First-principles data

formula	case	method	remark	result
reaction of HF$_{2}$⁻(aq) with the low-k SiOCH model cluster Si(OH)$_{3}$-CH$_{3}$ that cleaves the Si–C bond	3 further explicit waters, etchant at 1 mol/L, associative path	ωB97M-V/SMD//B3LYP-D4	this method missed its lab check	Gibbs energy of the reactant complex relative to the separated reactants (25 °C) 10.7 kJ/mol; Gibbs energy of the first transition state relative to the separated reactants (Si-F forms, 25 °C) 69.2 kJ/mol; Gibbs energy of the intermediate relative to the separated reactants (adduct, 25 °C) 40.5 kJ/mol; Gibbs energy of the second transition state relative to the separated reactants (Si-C breaks and H transfer, 25 °C) 148.9 kJ/mol; Gibbs energy of the product complex relative to the separated reactants (25 °C) -93.7 kJ/mol
NiAl (CsCl structure) Σ3 (112)[1$\bar{1}$0] STGB containing Si substituted for Ni	1.24 solute atoms per nm²	RPBE	not checked against measurements	segregation energy from the same sort of site in bulk NiAl (negative if bound) (most stable site) -0.53 eV